Computed values

Formula  Space group  Case  Theory  Result  experimental value
Hf-Al compound Hf₂Al  I4/mcm  -  r²SCAN  mass per unit volume 10.50 g/cm³; signed distance to the hull of all other phases (positive above) 37 meV/atom; cohesive energy per atom 5.75 eV per atom; N(EF) 0.87 per eV per atom  density 10.283 g/cm³ (X-ray)
magnesium manganese silicide (MgMnSi)  P4/nmm  -  r2SCAN+rVV10  mass per unit volume 3.59 g/cm³; signed distance to the hull of all other phases (positive above) 43 meV/atom; cohesive energy per atom 3.62 eV per atom; N(EF) 0.40 per eV per atom  -
Lu-Ni-Sn compound Lu₆Ni₂Sn  Immm  -  GGA-PBE  mass per unit volume 9.99 g/cm³; signed distance to the hull of all other phases (positive above) 1 meV/atom; cohesive energy per atom 4.61 eV per atom; N(EF) 0.83 per eV per atom  -
praseodymium cobalt germanide (PrCoGe)  P4/nmm  -  r²SCAN  mass per unit volume 7.34 g/cm³; signed distance to the hull of all other phases (positive above) 35 meV/atom; N(EF) 0.39 per eV per atom  -
Hf9Os7Hg2Bi2  P4mm  -  r2SCAN+rVV10  mass per unit volume 16.19 g/cm³; signed distance to the hull of all other phases (positive above) 49 meV/atom; cohesive energy per atom 6.89 eV per atom; N(EF) 0.31 per eV per atom  -
potassium nickel sulfide (K₂Ni₃S₄)  Fddd  -  GGA-PBE  mass per unit volume 3.25 g/cm³; signed distance to the hull of all other phases (positive above) -74 meV/atom; cohesive energy per atom 3.88 eV per atom  -
Al₅BC₃Mo  P3m1  no spin  r²SCAN  mass per unit volume 3.91 g/cm³; cohesive energy per atom 5.32 eV per atom; N(EF) 0.24 per eV per atom  -
Fe2OCl4·4H2O  P-42m  -  r2SCAN+rVV10  mass per unit volume 1.99 g/cm³; signed distance to the hull of all other phases (positive above) 26 meV/atom; cohesive energy per atom 3.66 eV per atom  -
C₄Ca₃N₂  P1  -  r²SCAN  mass per unit volume 2.53 g/cm³; cohesive energy per atom 5.65 eV per atom  -
thallium copper niobium sulfide (Tl₃Cu₃Nb₂S₈)  C2  -  r2SCAN+rVV10  mass per unit volume 5.45 g/cm³; signed distance to the hull of all other phases (positive above) -7 meV/atom; cohesive energy per atom 4.35 eV per atom  -
MgBeB  F-43m  -  GGA-PBE  mass per unit volume 2.05 g/cm³; signed distance to the hull of all other phases (positive above) 483 meV/atom; cohesive energy per atom 3.41 eV per atom; N(EF) 0.41 per eV per atom  -
PdPtI4  P-1  -  r2SCAN+rVV10  mass per unit volume 6.79 g/cm³; signed distance to the hull of all other phases (positive above) 53 meV/atom; cohesive energy per atom 2.90 eV per atom  -